DFT results

According to r2SCANh, orthorhombic Mg₁₁Zn₂₄GeO₃₆ (Fmm2) has a magnetic moment per atom of 0.00 μB per atom.